Within r2SCAN, Mg$_2$S$_3$Zn (Cmc2$_1$, No. 36) is found to have a bulk modulus B$_0$ of 65 GPa.